Simulation summary

1. AgCuNi2O4 [P-6m2]: r2SCAN meta-GGA lowest Γ-point phonon frequency excluding acoustic modes (imaginary reported as negative) 46.51 cm-1
2. MoSSe [#11], on the lattice of SnSSe: r2SCAN+rVV10 lowest Γ-point phonon frequency excluding acoustic modes (imaginary reported as negative) 88.46 cm-1
3. Bi₃PdZr₂ [#115]: GGA-PBEsol lowest Γ-point phonon frequency excluding acoustic modes (imaginary reported as negative) 50.85 cm-1
4. ilmenite-type GeMnO₃: r2SCAN meta-GGA lowest Γ-point phonon frequency excluding acoustic modes (imaginary reported as negative) 157.0 cm-1
5. LiSSeY [#160]: HISS lowest Γ-point phonon frequency excluding acoustic modes (imaginary reported as negative) 133.3 cm-1
6. InNTi₂ [#166], on the lattice of Hf2InN: HSE06 hybrid DFT lowest Γ-point phonon frequency excluding acoustic modes (imaginary reported as negative) 67.21 cm-1
7. Al₃Ge₂PdSr₃ [#189]: MACE-MPA-0 (machine-learned potential) lowest Γ-point phonon frequency excluding acoustic modes (imaginary reported as negative) 75.33 cm-1
8. Hg₅MgSe₄Te₂ [#156], +1% biaxial strain in the (0001) plane: r2SCAN meta-GGA lowest Γ-point phonon frequency excluding acoustic modes (imaginary reported as negative) 14.83 cm-1
9. ordered RbLiZn₀.₅Cd₀.₅Se₂ [#21]: r2SCAN meta-GGA lowest Γ-point phonon frequency excluding acoustic modes (imaginary reported as negative) 52.54 cm-1, one-third of the trace of the high-frequency dielectric tensor 4.613, n_avg (long-wavelength limit, mean over directions) 2.148
10. AsN₂NbTa₂ [#38]: HSE12s lowest Γ-point phonon frequency excluding acoustic modes (imaginary reported as negative) 162.4 cm-1
11. F₃ISn₂ [#63]: GGA-PBEsol lowest Γ-point phonon frequency excluding acoustic modes (imaginary reported as negative) 25.11 cm-1, one-third of the trace of the high-frequency dielectric tensor 5.375, n_avg (long-wavelength limit, mean over directions) 2.318
12. AgCaSi₂Zn [#119]: GGA-PBEsol lowest Γ-point phonon frequency excluding acoustic modes (imaginary reported as negative) 88.54 cm-1, basal-plane ρe-ph at 300 K 10.89 μΩ·cm, e-ph resistivity at 300 K (I ∥ c) 12.82 μΩ·cm, e-ph coupling constant 0.252, electron MFP at 300 K 17.87 nm